First-principles data

cubic Cu (Fm-3m), Rh randomly substituted for Cu, 12.0 per 100 lattice sites
functional: DFT-PBEsol
typical spacing from one rhodium atom to the closest other rhodium atom: 2.59 Å
typical distance d(Rh–Cu) to the closest Cu atom: 2.54 Å
typical spacing from one copper atom to the closest other copper atom: 2.50 Å